{"formula": "wurtzite AlN", "sg": "P63mc", "case": "C on N's site next to Mg on Al's site, in its lowest form at each charge", "xc": "DFT (r2SCAN)", "remark": "the pair may not be bound; not checked against measurements", "trace of the relaxation volume tensor for q = -2, EF at the VBM [Å3]": 9.5, "relaxation volume for q = -2, EF at the CBM [Å3]": -4.0, "rate of change of the formation energy with equibiaxial tensile strain in (001), charge -2, Fermi level at the top of the valence band [meV/%]": -473, "strain derivative of the defect formation energy under uniaxial tension along [100], charge state -2, Fermi level at the VBM [meV/%]": -169}
{"formula": "a-Al2O3-coated a-InGa3Zn2O8", "case": "Al atom (bonded to 4 O at 1.73 to 1.80 Å; 3.4 Å from the defect's centre; 2.3 Å into the amorphous Al2O3 from the interface) at an O vacancy (charge +2; 1.2 Å into the amorphous Al2O3 from the interface) in a stack", "xc": "r2SCAN ΔSCF on HSE06 geometries", "remark": "atoms' shifts narrowly missed their lab check; one small model of the interface; includes a wider rearrangement of the stack; atoms move off their sites; the frozen core made Al's shifts 12% off in test molecules", "Al 2p core-level shift with respect to the mean binding energy in the interior of a-Al2O3 without the defect [eV]": 0.16}
{"formula": "amorphous In-Ga-Zn-O (In:Ga:Zn = 3:1:1)", "case": "O atom (bonded to 3 In and 1 Zn; 3.40 Å from the defect) at an O vacancy holding one H (charge -1; as H on metal; the missing O was bonded to 3 In and 1 Ga; nearest metals Ga at 1.6 Å, In at 1.8 Å, In at 2.3 Å, In at 2.7 Å and In at 3.4 Å)", "xc": "DFT (r2SCAN)", "remark": "not checked against measurements; a learned potential made the glass; metals trap two of the electrons, and in HSE06 such forms are almost never as stable as charge +1; without the cell's charged background, about 0.2 eV higher per unit of positive charge; with the core hole its sign may differ", "O 1s binding energy shift in the initial-state approximation, relative to the O mean in the pristine film [eV]": 0.22, "initial-state contribution to the O 1s binding energy shift, referenced to the same atom with no defect present [eV]": -0.02}
{"formula": "rutile GeO2", "sg": "P42/mnm", "case": "N on O's site next to a vacancy of O, charge +1, nearly C2v symmetry", "xc": "RPBE at r2SCAN's lattice", "interatomic distance d_N–Ge from the defect N, averaged over 2 adjacent Ge atoms [angstrom]": 1.789}